Calculated properties

CCHCHCCCHO(ads) → CCHCHCCCO(ads) + H(ads) on the Mo(111) surface by harmonic transition-state theory on rev-vdW-DF2 (remark: this method missed its lab check on barriers) -> log10 of the rate constant of the forward reaction in s⁻¹ at 200 °C 8.0, log10 of the rate constant of the forward reaction in s⁻¹ at 300 °C 8.9, log10 of the rate constant of the forward reaction in s⁻¹ at 400 °C 9.5, log10 of the backward rate constant in site⁻¹ s⁻¹ at 300 °C and unit coverages 5.1